Calculated properties

ZnAl$_4$As$_4$S (space group R3m), +2.4% (0001) biaxial strain, out-of-plane dimension fixed
functional: GGA-PBEsol
calculated band-gap energy: 1.21 eV